First-principles data

| Crystal | Symmetry | System | Functional | Remark | Result |
|---|---|---|---|---|---|
| zinc-blende InP | F-43m | Cd on In's site next to interstitial H, charge 0, atom: P with 1 Cd at 2.48 Å and 3 In at 2.54 to 2.55 Å, 2.5 Å from the defect | r2SCAN ΔSCF | such values missed their lab check, which had only other elements; one k-point can split like atoms by about 0.3 eV | P 2p XPS chemical shift relative to the defect-free host -0.15 eV; initial-state term of ΔE_B(P 2p) (defective minus perfect crystal) -0.17 eV; screening contribution to the P 2p binding-energy shift with respect to the pristine crystal 0.02 eV |
| F-terminated m-ZrO2(-111) (18.0 F nm⁻²) | - | ligand transfer F* + AlCl2(CH3) → Cl* + AlFCl(CH3), which hands Cl to a top Zr atom (originally bonded to 5 F and 3 O), 1.33 nm² supercell | r2SCAN+rVV10 | the starting site has a lower form; the surface is metastable, as it has a lower form | interatomic Cl-Zr distance in the activated complex (bond made by the reaction) 2.51 angstrom; interatomic Al-F distance in the activated complex (bond made by the reaction) 1.83 angstrom; Al-Cl separation at the saddle point (bond broken in the reaction) 2.53 angstrom; F-Zr distance at the transition state, a bond that the reaction breaks, shorter of two 2.09 angstrom; F-Zr distance at the transition state, a bond that the reaction breaks, longer of two 3.39 angstrom; lower bound on the barrier's imaginary frequency along the reaction coordinate at the transition state 53 1/cm |
| polar o-Hf0.5Zr0.5O2 co-doped on the cation sublattice with La (6.25%) and Ta (6.25%) | - | in-plane cell vectors of the polar phase's (001) plane scaled by 0% biaxial strain, own orientation of lowest energy, one special quasi-random Hf14Zr14La2Ta2O64 cell | HSE06 on r2SCAN+rVV10 geometries | not checked against measurements | calculated E_gap (counting any defect levels) 5.26 eV |
| one O atom on free-standing graphene with a divacancy whose 4 rim atoms each carry one H | - | - | r2SCAN+rVV10 | r2SCAN+rVV10 missed the one such barrier measured | TS energy for crossing the sheet (free-atom reference) -1.50 eV; transition-state energy for passing through the sheet, relative to ½ O2 1.31 eV; energy at the highest point of the path through the sheet, relative to an adatom on the pristine sheet 0.30 eV |
| MoS2 (molybdenum disulphide) | - | recoiling S atom, 2H stacking, CN = 3 (Mo), 150-atom cell, 0 K, cell parameters from r2SCAN+rVV10, launched in the [-0.18 -0.82 1 0.12] direction, 50° off the nearest bond, miss distance 0.8 Å from the Mo atom 3.9 Å in front | r2SCAN molecular dynamics | - | max. PKA displacement (E_PKA = 22.6 eV) 4.34 angstrom; max. PKA displacement (E_PKA = 24.8 eV) 5.26 angstrom |
| amorphous HfO2 with 6.7 OH per nm² | - | reaction O-AlMeCl* + H2O → O-AlCl(OH)* + CH4 (co-reactant's ligand exchange; following O-H* + AlMe2Cl → O-AlMeCl* + CH4; the grafted Al is bonded to one O and one OH of the surface), 1.19 nm² cell | r2SCAN+rVV10 | one patch of a glass that a learned potential made | calculated thin-slab band gap with surface states for the starting surface 4.24 eV; calculated HOMO–LUMO gap of the thin slab at the TS (including surface states) 4.27 eV; calculated band gap of the thin slab after the reaction step (surface states included, any gas-phase product removed) 4.33 eV |
| bare (0001)-oriented titanium surface | - | O atom (in C4MoO4; bonded to C) of reacted Mo(CO)6 (split into C4MoO4 (on Ti), C (on Ti), O (on Ti) and CO (on Ti)), areal coverage of 0.84 per square nanometer | PBEsol ΔSCF on r2SCAN+rVV10 geometries | not checked against measurements; other products may be lower; a charge-transfer final state, so the main line may lie higher | core-level shift (CLS) of O 1s, after addition of the surface's pre-adsorption work function, with respect to O bound to C in the free hexacarbonylmolybdenum(0) molecule -3.28 eV |
| reaction Rh(acac)(cod)* → Rh(cyclo[CCH2CH2CHCHCH2CH2CH])(acac)* + H* on Rh(211) precovered with 7.9 NH per nm² | - | 1.78 nm² cell, acac: acetylacetonate, cod: 1,5-cyclooctadiene | rev-vdW-DF2 | this method missed its lab check on clean surfaces' barriers; the surface itself rearranges; the layer rearranges into a higher form than its reference, and a lower one may exist; any barrier to entering the layer is left out | E_TS − E(gas-phase reactant) -0.04 eV |
| H-covered Al0.5Ga0.5N(0001) | - | reaction H* + H* → H2(g) (recombinative desorption) at two neighbouring top atoms (Ga-H and Ga-H), H on three top atoms in four, 1.02 nm² cell | r2SCAN+rVV10 | its k-points omit Γ, so the gap may be too wide; one random arrangement of the alloy | position of the slab's highest filled level on the vacuum scale prior to the reaction step -7.69 eV; lowest unoccupied energy level of the starting slab with respect to vacuum -4.09 eV; highest occupied level of the slab relative to the vacuum level after the reaction and removal of any gaseous product -5.71 eV |
| clean surface of Al2O3 in the amorphous phase | - | surface Al atom (bonded to 3 O, and to O of the adsorbate; 0.6 Å below the adsorbate-free surface's top heavy atom) beside reacted MeOH (split into CH3O (on Al) and H (on O)), areal coverage of 0.90 per square nanometer | r2SCAN ΔSCF on r2SCAN+rVV10 geometries | one small patch, and a learned potential made the glass; other products may be lower | Al 2p3/2 BE shift from the substrate signal -0.01 eV; initial-state contribution to the substrate-referenced aluminum 2p3/2 binding-energy shift -0.33 eV; ΔBE_final(Al 2p3/2) vs. substrate peak 0.32 eV |
| diamond cubic silicon | Fd-3m, no. 227 | F–Se complex (F_i–Se_Si), charge 0, spin 1/2, about Cs symmetry, nucleus: Si with 3 Si at 2.34 to 2.35 Å and 1 Se at 2.42 Å, with the most spin, mean of 2 alike | DD-PBE0 on HSE06 geometries | probably depends on the cell's size; sensitive to the k-mesh | net unpaired spin inside the atomic Voronoi polyhedron 0.060 electrons |
| phosphosilicate glass (PSG) with P:Si = 1:8 (Si32P4O74 model) | - | reaction P=O + H2 → P(H)-OH of one molecule with one P=O bond, one typical site, bond length 1.45 Å, first shell of attacked P: O at 1.45, 1.55, 1.58, 1.58 Å, first shell of double-bonded O: 1 P | r2SCAN+rVV10 | not checked against measurements; the glass is a bond-switching model | energy of the pre-reaction complex relative to the gas-phase molecule and the bare glass -0.13 eV |
| reaction of adsorbed Ru(acac)3 with adsorbed H to Ru(acac)2* + Hacac* on Ru(10-11) | - | Hacac: acetylacetone (enol), acac: acetylacetonate | rev-vdW-DF2 | this method missed its lab check; close to its periodic image, so may depend on the cell's size; the saddle is only one stage's, and another may be higher; the barrier may be far too high, as the path may not begin at the reactant's lowest pose; DFT didn't follow the whole path | E_a relative to separately adsorbed reactants 1.47 eV |
| bare (110)-oriented molybdenum surface | - | C atom (bonded to 3 H and C) of intact adsorbed Si(nPr)(OMe)3, areal coverage of 0.65 per square nanometer | r2SCAN on r2SCAN+rVV10 geometries | at best metastable, as a reacted form is lower; a charge-transfer final state, so the main line may lie higher | atoms-in-molecules (AIM) charge on C with the core vacancy present and its charge counted -1.17 e; extra electrons in the adsorbate's Bader volumes with the core hole relative to the ground state (overestimate of charge transfer) 0.72 |
| SiO2(101) (α-cristobalite, 4.9 single silanols/nm²) | - | band of the O-H stretch of hydrogen-bonded OH bonded to Si (the higher in wavenumber of 2 such; one mode per cell) at the reacting site after the step O-H* + RuCpEt(CO)2 → O-Ru(C5H5)(CO)2* + C2H6, 1.6 nm² surface cell | r2SCAN+rVV10 | such values missed their lab check in r2SCAN+rVV10; the product may have lower forms | wave number (harmonic) 3625 1/cm; harmonic wavenumber after deuteration (H → D) 2641 1/cm |
| amorphous In-Ga-Zn-O (In:Ga:Zn = 1:3:6) | - | O atom (of those within 4 Å) whose 1s level changes most at an O vacancy (charge +2) | LAK on r2SCAN geometries | such values missed their lab check; a learned potential made the glass; some sites aren't minima in HSE06; most sites include a lasting rearrangement of the glass | 37-site mean of the magnitude of C_Q = eQV_zz/h for O-17 3.31 MHz; 37-site minimum of the magnitude of C_Q = eQV_zz/h for O-17 1.48 MHz; upper end of the range of ¹⁷O C_Q magnitudes across 37 sites 5.88 MHz; variability (1 SD) in the magnitude of the ¹⁷O QCC (C_Q) across 37 sites 1.19 MHz; 4-site mean of the magnitude of C_Q = eQV_zz/h for O-17 bound to 2 Ga and 1 Zn 4.74 MHz; 3-site mean of the magnitude of C_Q = eQV_zz/h for O-17 bound to 2 Ga and 2 Zn 3.28 MHz |